DFT results

crystal	symmetry	case	theory	remark	result
amorphous indium gallium zinc oxide with an atomic ratio of In:Ga:Zn = 4:1:1	-	O atom (bonded to 2 In, 1 Ga and 1 Zn at 2.00 to 2.30 Å), pristine, quenched model 3	LAK on r²SCAN geometries	such values missed their lab check; a learned potential made the glass	C_Q(¹⁷O) 1.56 MHz
hexagonal Ru	P6$_{3}$/mmc	substitutional Ge on the Ru site at the maximum of the generalized stacking fault energy (GSFE) curve for 1/3[1-100] slip on the (0001) plane	RPBE on r²SCAN geometries	not checked against measurements; the reference site may not be converged	segregation energy at the site closest to the fault plane (negative = bound) -0.576 eV
As_Si substitutional defect at the coincidence-site interface of tetragonal-phase MoSi$_{2}$(110) and Ti-terminated TiN(111)	-	solute replacing the most compressed Si atom, one per 0.71 nm², 4:9 surface-cell coincidence, 0.1° rotation, strain on TiN 0.9% and 0.6%	r2SCAN	not checked against measurements; an idealized interface, with no sites tried inside the TiN	solute binding energy relative to a substitutional site in bulk MoSi$_{2}$, negative if bound -0.36 eV
hexagonal WC	P-6m2	freestanding 1.77 nm thick membrane with (10-10) surface orientation, made, 14-atomic-layer slab, asymmetrically terminated, topmost layer C, 300 K, J ∥ [1-210]	PBEsol + non-self-consistent spin-orbit coupling on rescaled r²SCAN geometries	not checked against measurements; functionals differ widely on its moments	width-normalized ballistic conductance 13.3 G₀/nm; ballistic Landauer conductance per cross-sectional area G/A 0.588 ×10¹⁵ S/m²; per-area ballistic conductance ratio (G/A)/(G/A)_bulk 1.97; conductivity relative to bulk at the same constant relaxation time 1.99
host O atom near the interface of a-HfO$_{2}$ on a-InGaZnO$_{4}$	-	2.7 Å into the amorphous InGaZnO4 from interface 1, total charge +1, reaction: O-H → H on another O, sought towards the channel's middle	r²SCAN + harmonic transition-state theory	one path at one site in one model; may include a change elsewhere in the stack; only H's modes are counted, with one too many at the saddle; no tunnelling; not checked against measurements	KIE (k$_{H}$/k$_{D}$) of the forward reaction at 125 °C 2.4; KIE (k$_{H}$/k$_{D}$) of the forward reaction at 400 °C 1.6; ratio of reverse rate constants for H and D, k$_{r}$(H)/k$_{r}$(D), at 125 °C 2.6; ratio of reverse rate constants for H and D, k$_{r}$(H)/k$_{r}$(D), at 400 °C 1.6
cubic LiIrAl$_{2}$	Fm-3m	DFT-r2SCAN optimised crystal structure	HSE06	-	ballistic-limit conductance per cross-sectional area, current crossing the (001) plane 0.895 ×10¹⁵ S/m²; ballistic-limit conductance per cross-sectional area, current crossing the (110) plane 0.884 ×10¹⁵ S/m²; ballistic-limit conductance per cross-sectional area, current crossing the (111) plane 0.877 ×10¹⁵ S/m²
bare amorphous InGaZnO$_{4}$ substrate	-	surface Zn atom (bonded to 3 O, and to O of the adsorbate; 1.6 Å below the adsorbate-free surface's top heavy atom) beside intact adsorbed W(CO)6, surface concentration Γ = 0.86 nm⁻²	PBEsol ΔSCF on r²SCAN+rVV10 geometries	its lab check passed, but had no case like this; one small patch, and a learned potential made the glass; its calibration, in a metal, may not carry over; a bond of the surface opens	Zn 2p3/2 core-level binding energy (CLBE, from the surface's pre-adsorption vacuum level, aligned to one measured peak) 1027.31 eV
dried non-crystalline SiO$_{2}$ featuring exposed, strained Si sites and free OH groups at an areal density of 1.4 nm⁻²	-	reaction PCl3 → PCl2* + Cl* (opening one of the surface's Si-O bonds), cell footprint 1.45 nm²	ωB97M-V//r²SCAN+rVV10	not checked against measurements; one patch of a glass that a learned potential made; the slab has a lower form	energy change of reaction from isolated reactants to adsorbed products -1.69 eV
the gas-phase ion-pair formation e⁻ + WClBr4 → WBr4⁺ + Cl⁻ + e⁻	-	-	PBE0-D3(BJ)//ωB97X-D3(BJ)	not checked against measurements	thermodynamic threshold (T = 0 K) 6.97 eV
the gas-phase ion-pair formation e⁻ + GaMe2(iPr) → GaMe2⁺ + iPr⁻ + e⁻	-	-	r²SCAN-D4//ωB97X-D3(BJ)	not checked against measurements	thermodynamic threshold (T = 0 K) 8.96 eV
C2H4 adsorbed on Sc/Si-terminated ScSi(010) (axes c < a < b)	-	-	RPBE//rev-vdW-DF2	the same calculation in rev-vdW-DF2 missed its lab check on binding energies	ΔG$_{ads}$ (harmonic approximation, 200 °C, 10 Pa) 0.78 eV; ΔG$_{ads}$ (harmonic approximation, 300 °C, 10 Pa) 1.02 eV; ΔG$_{ads}$ (harmonic approximation, 400 °C, 10 Pa) 1.25 eV
layered hexagonal (held flat) AlN with Mg on 25% of the cation sites and Ta on 12.5% of the cation sites	-	clamped to the wurtzite phase's (0001) plane at 0% biaxial strain, one quasi-random Al30Mg12Ta6N48 cell	LDA	not checked against measurements	lattice parameter a 3.201 Å; cell parameter c 4.409 Å